Simulation summary

With r²SCAN+rVV10, we obtain for oxygen-site chlorine (ClO) (site 2 of 2) in a sheet of Br2CoO3Sb2 (substitution level 1/12) (remark: not the ground state; doubtful) an ionization energy of 3.99 eV.
Calculations on the full-Heusler AuBa2Sb(110) surface (5.7 Å thick film) with DFT (r2SCAN) yield an ionization energy of 2.97 eV.